DFT results

## clean GaN(0001)-2×2 with Ga adatoms, neutral Ca atom on Ga's site, 1.05 nm² cell
r2SCAN+rVV10 results
remark: includes a rearrangement of the surface; the polar slab has an unscreened field
Bader charge of the Ca atom (in the top atomic layer (a site that bears an adatom)): 1.49 e
Bader charge of the Ca atom (in the top atomic layer (a threefold site)): 1.51 e
Bader charge of the Ca atom (in the third atomic layer): 1.45 e
Bader charge of the Ca atom (in the fifth atomic layer): 1.45 e

## B-Ta2O5, Ca substituting for Ta (Ca_Ta)
r²SCAN results
net atomic charge of Ca from Bader analysis, defect charge state -1: 1.60 e
net atomic charge of Ca from Bader analysis, defect charge state -3: 1.59 e

## GeSi3 (space group P-4m2), Ca substituting for Si (Ca_Si), ordered alloy, 2g site coordinated by 2 Si and 2 Ge, mean distance 2.38 Å
r²SCAN results
remark: this charge state isn't settled; may be far off, from a poor partition
net atomic charge of Ca from Bader analysis, defect charge state 0: 1.37 e

## β-Si3N4, Ca substituting for Si (Ca_Si)
r²SCAN results
net atomic charge of Ca from Bader analysis, defect charge state 0: 1.50 e
net atomic charge of Ca from Bader analysis, defect charge state -1: 1.49 e
net atomic charge of Ca from Bader analysis, defect charge state -2: 1.44 e